Q: What does r2SCAN+U+rVV10 give for trigonal MgMn2TeCl4 (P-3m1, no. 164)?
A: The ΔEf is -1.50 eV/atom.